DFT results

ordered Ba0.5Sr0.5CaSn (Pmn21, no. 31) by optB88-vdW => calculated E_g 0.36 eV